Task: estimate the MACE-MPA-0 (machine-learned potential) result for W3Mo4 (space group Fmm2).
Answer: volume 15.8 Å³/atom

Q: What does r²SCAN give for Ni₂Pd₇SbSn₂ (space group P3̄m1)?
A: The volume is 15.5 Å³/atom.